BaLaGa (space group Cmcm) / r2SCAN+rVV10 / volume per atom: 39 A^3/atom
Rb2Cu9S6 (space group Pm), NM calculation / r²SCAN / volume per atom: 19 A^3/atom
SrOsO5 (space group P4/nmm) / r2SCAN+rVV10 / volume per atom: 15 A^3/atom
KHg2(SO3)Cl3 (space group Cmc2_1) / HSE06+D3 / volume per atom: 21 A^3/atom